First-principles data

Compound & Symmetry & Case & Functional & Remark & Substitution energy [eV] \\
\hline
rhombohedral As$_{2}$B$_{4}$PSb & R3m & Ge-for-B substitution (next to 4 As), substituted fraction x = 1/16 & BEEF-vdW & - & 2.2 \\
orthorhombic FeK$_{2}$NaO$_{3}$ & Cmme & N-for-O substitution (next to 1 Fe), substituted fraction x = 1/12 & HSE06 hybrid DFT & - & 4.9 \\
TiPd5Sb & P4/mmm & Pb substituting for Sb, 1 in 4 & GGA-PBEsol & - & 0.5 \\
C15 LuRh2 & Fd-3m & Pt substituting for Rh, 1 in 16 & mBEEF & doubtful: it includes the strain energy of another functional's geometry & -0.6 \\
tetragonal B$_{2}$V$_{3}$ & P4/mbm & La-for-vanadium substitution (12-fold site), substituted fraction x = 1/18 & GGA-PBEsol & - & 6.0 \\
orthorhombic As$_{4}$Ga$_{3}$In$_{2}$Sb & F222 & Zn-for-In substitution, substituted fraction x = 1/6 & HSE06 hybrid DFT & - & 0.2 \\
hexagonal Ni$_{3}$Si & P6$_{3}$/mmc & Al-for-Ni substitution, substituted fraction x = 1/18 & SOGGA11 & doubtful: it includes the strain energy of another functional's geometry & -0.6 \\
PtS & P42/m & Ta substituting for Pt (site 1 of 3), 1 in 16 & HSE06 hybrid DFT & doubtful: it includes the strain energy of another functional's geometry & 1.8 \\
monoclinic Cd$_{3}$I$_{3}$P & Pm & Si-for-P substitution, substituted fraction x = 1/4 & r²SCAN+D3(BJ) & doubtful: it includes the strain energy of another functional's geometry & 2.3 \\
rhombohedral In$_{2}$S$_{5}$Zn$_{2}$ & R3m & Ga-for-Zn substitution (site 1 of 2), substituted fraction x = 1/8 & HSE06+D3(BJ) & doubtful: it includes the strain energy of another functional's geometry & 1.6 \\
cubic CaLaMg$_{2}$ & Fm-3m & Sc-for-Ca substitution, substituted fraction x = 1/8 & r2SCAN meta-GGA & - & 0.3 \\
stannite Cu$_{2}$GeS$_{4}$Zn & I-42m & C-for-Zn substitution, substituted fraction x = 1/5 & MS0 & doubtful: it includes the strain energy of another functional's geometry & 6.7 \\
tetragonal S$_{2}$Sn & I4$_{1}$/amd & Ge-for-S substitution, substituted fraction x = 1/16 & MACE-MPA-0 (machine-learned potential) & - & 2.1 \\
monoclinic Au$_{9}$Ti & C2/m & Cd-for-Au substitution (site 2 of 5), substituted fraction x = 1/27 & HSE06 hybrid DFT & doubtful: it includes the strain energy of another functional's geometry & -0.5 \\
frankdicksonite (BaF$_{2}$) & - & Ca-for-Ba substitution, substituted fraction x = 1/8 & r2SCAN meta-GGA & - & 0.4 \\
rhombohedral KO$_{8}$P$_{2}$Sb & R-3 & N-for-O substitution (4-fold site), substituted fraction x = 1/32 & HSE06 hybrid DFT & doubtful: it includes the strain energy of another functional's geometry & 5.7 \\
SnSb3 & R-3m & Si substituting for Sb, 1 in 24 & vdW-DF-C09 & doubtful: it includes the strain energy of another functional's geometry & 0.6 \\
cubic BC$_{4}$CuN$_{4}$ & P-43m & W-for-Cu substitution, substituted fraction x = 1/4 & r2SCAN meta-GGA & - & 3.4 \\
rhombohedral CuNi$_{2}$PdSc$_{4}$ & R-3m & Cd-for-Pd substitution, substituted fraction x = 1/4 & HSE06 hybrid DFT & doubtful: it includes the strain energy of another functional's geometry & 2.0 \\
HfPd9Zn2 & P4/mmm & Ga substituting for Zn, 1 in 4 & r2SCAN meta-GGA & - & -0.6 \\
triclinic Al$_{5}$As$_{3}$NSb & P1 & Si-for-Sb substitution, substituted fraction x = 1/4 & AM05 & doubtful: it includes the strain energy of another functional's geometry & 0.5 \\
orthorhombic AlB$_{6}$Cr$_{4}$ & Cmmm & Ge-for-Al substitution, substituted fraction x = 1/4 & PET-MAD-S 1.6 (machine-learned potential) & - & 1.7 \\
tetragonal Ga$_{3}$S$_{4}$ & I4$_{1}$/amd & Cd-for-Ga substitution (4-fold site), substituted fraction x = 1/12 & HSE06 hybrid DFT & doubtful: it includes the strain energy of another functional's geometry & -0.8 \\
UCdO4 & R-3m & Ag substituting for Cd, 1 in 4 & r2SCAN meta-GGA & - & 2.9 \\